compound; space group; system; theory; result; measured
La3Si2; P4/mbm, tetragonal; Bi_Si, 1 of 12 replaced; PBEsol; "a-axis lattice constant 7.901 Å; c lattice constant 4.374 Å; average distance from the dopant site to its nearest neighbor 2.802 Å; relative variation of the volume per atom 1.959 %"; -
zinc-blende gallium monophosphide; F-43m, cubic; -; PBEsol; E_form -0.4 eV per atom; formation enthalpy -100.4 kJ/mol (zincblende, 298.15 K)
NbMo; Cmmm, orthorhombic; (010) slab, slab thickness = 11.4 Å; PET-OMat-S (machine-learned potential); γ_surf 2.4 J m-2; -
hafnium zirconate; Cmmm, orthorhombic; -; PBE0@PBE; "calculated largest energy gap near the Fermi level 6.303 eV; calculated energy gap between occupied and unoccupied states 6.303 eV"; -